Simulation summary

crystal; space group; system; functional; remark; result
4H-SiC; P63mc; O on C's site next to a vacancy of Si, on the hexagonal site of C and the quasi-cubic site of Si, net spin 1 μB at charge +1 and 2 μB at charge 0; HSE06; "may be a broken-symmetry spin state; such values missed their lab check"; "emission width at 0 K (electron capture at charge +1) 0.33 eV; emission width at 0 K (hole capture at charge 0) 0.34 eV"
wurtzite AlN; P63mc; Mo on Al's site; r²SCAN; the spin is unsure; "unpaired electrons (charge +3) 0.0; unpaired electrons (charge +2) 1; unpaired electrons (charge +1) 2; unpaired electrons (charge -1) 4; unpaired electrons (charge -2) 5; local moment on the Mo atom (charge +2, in its PAW sphere) 0.79 μB"